First-principles data

N12 run on Ag4InBi [F-43m], neutral point defect In_{Bi}, supercell size: 24 atoms, reference: pure elements (remark: doubtful) finished: defect formation energy = 0.31 eV
DFT-HSE06 run on Ba2Mg2Sb2O [P6_3/mmc], neutral point defect Va_{Ba} (3-fold site), supercell size: 42 atoms, reference: pure elements (remark: doubtful: it includes the strain energy of another functional's geometry) finished: defect formation energy = 4.94 eV